Computed values

When Sr3PbS4 (space group P4/mmm) (on the lattice of Sr3CaS4) is calculated with GW (G0W0 from r²SCAN), the theoretical direct gap Eg,dir is 2.226 eV.
We ran GW (G0W0 from r²SCAN) on PbZrO3 (space group Pbam) (+1% biaxial strain in the (001) plane) and found that its theoretical direct gap Eg,dir is 3.734 eV.
When monoclinic CuAgSbO3 (space group Pc, no. 7) (at 10 GPa) is calculated with r2SCAN, the theoretical direct gap Eg,dir is 1.494 eV.
When Cd3Zn3Se5Te (space group P3m1) (+1.6% biaxial strain in the (0001) plane) is calculated with LDA+U, the theoretical direct gap Eg,dir is 0.548 eV.
We ran HSE06+D3 on monoclinic C10H8N2 (space group P2_1/c, no. 14) (at 3 GPa) and found that its theoretical direct gap Eg,dir is 3.915 eV and its directionally averaged hole effective mass (harmonic mean) is 2.509 mₑ.
When monoclinic magnesium manganese oxide MgMnO2 (space group P2_1/m, no. 11) (shear strain of +2.25% between the [100] and [010] directions) is calculated with HSEsol, the theoretical direct gap Eg,dir is 3.717 eV and the maximum local spin moment is 4.521 μB.
When unstrained CdSiAs2 (chalcopyrite, I-42d) is measured, the band gap is 1.55 eV (298 K, direct). We ran HSE06 on chalcopyrite cadmium silicon arsenide (ε_[001] = +2%, uniaxial) and found that its theoretical direct gap Eg,dir is 1.476 eV, its directionally averaged hole effective mass (harmonic mean) is 0.188 mₑ, its strain energy per atom is 1.537 meV per atom and its σ_uniaxial (tensile > 0) is 1.117 GPa.
When CsNaOsO4 (space group I-4) is calculated with B1WC, the theoretical direct gap Eg,dir is 2.421 eV.
We ran LDA on CO2 (space group Pa-3) (at 6 GPa) and found that its theoretical direct gap Eg,dir is 7.056 eV.
When triclinic CH2N4 (space group P1, no. 1) is calculated with HSE06+D3(BJ), the theoretical direct gap Eg,dir is 7.125 eV.
We ran r2SCAN on trigonal ordered Ge0.5625Si0.4375 (space group P3m1, no. 156) and found that its theoretical direct gap Eg,dir is 0.738 eV.
We ran WC on orthorhombic ordered Mg0.5Cd0.5Se (space group Amm2, no. 38) and found that its theoretical direct gap Eg,dir is 1.340 eV.